Task: estimate the rMS-RPBEl result for the (100) surface of CdZn2STe2 [I-4m2] (6.3 Å film).
Answer: VBM depth below vacuum 5.04 eV